First-principles data

Task: estimate the r2SCAN result for the (0001) K1 Se1 Te2 Th2 surface [P$\bar{3}$m1].
Answer: work function φ 1.5 eV